Calculated properties

Formula & Symmetry & Method & Ratio of POP to total scattering rate for electrons in the pristine crystal at T = 600 K [%] & AMSET peak σS² along the most favourable axis divided by σS² along the least favourable axis at equal n-type doping and 600 K & Peak n-type thermoelectric power factor S²σ at 600 K along the most favorable axis, from AMSET [μW/(cm K²)] & AMSET n-type conductivity at 600 K for n = 10¹⁹ cm⁻³ [S/cm] & μ$_e$ (n = 10¹⁹ cm⁻³, 600 K, AMSET) [cm²/Vs] \\
\hline
scheelite-type strontium tungsten oxide & - & AMSET without the carriers' screening of phonons (r2SCAN's bands fitted to HSE06's, with spin-orbit coupling) & 98 & 3.5 & 2.1 & 1 & 0.0 \\
YAgTe2 & P-421m & AMSET without the carriers' screening of phonons (r2SCAN's bands fitted to HSE06's, with spin-orbit coupling) & 98 & 2.9 & 30.9 & 25 & 16 \\